Simulation summary

1. first transition state in the aqueous cleavage of the Ge-Ge bond of GeH2(OH)-GeH3 (a cluster model of germanium) by HF2⁻ with NH4⁺, 3 further explicit waters, etchant at 1 mol/L, its parts already together, direct path with no adduct; at this point: Ge-F forms, Ge-Ge breaks and 2 H transfers: B3LYP-D4/C-PCM Ge–Ge(leaving group) distance 3.786 Å, abs(ν$_{imag}$) 38 1/cm, germanium–fluorine separation along the forming bond 1.805 Å, entering group–reaction centre–leaving group angle 161 °
2. transition state in the aqueous oxidation of the Ge-Ge bond of GeH2(GeH3)-GeH3 (a cluster model of germanium) by peracetic acid, 3 further explicit waters, etchant at 1 mol/L, one-step oxidation; at this point: 2 Ge-O bonds form, Ge-Ge breaks, O-O breaks and H transfer: B3LYP-D4/C-PCM Ge–Ge(leaving group) distance 2.575 Å, abs(ν$_{imag}$) 517 1/cm, germanium–oxygen separation along the forming bond 2.397 Å, entering group–reaction centre–leaving group angle 59 °
3. the second transition state in the aqueous cleavage of the Ge-Ge bond of Ge(GeH3)2(OH)-GeH3 (a cluster model of germanium) by water (helped by H3PO4), 3 further explicit waters, etchant at 1 mol/L, direct path with no adduct; at this point: 3 H transfers: B3LYP-D4/C-PCM Ge–Ge(leaving group) distance 4.187 Å, abs(ν$_{imag}$) 502 1/cm
4. first intermediate in the aqueous oxidation of the Ge-Ge bond of GeH(GeH3)(OH)-GeH3 (a cluster model of germanium) by H2O2 with HCl, 3 further explicit waters, etchant at 1 mol/L, its parts already together, multistep oxidation; at this point: adduct: B3LYP-D4/C-PCM Ge–Ge(leaving group) distance 2.444 Å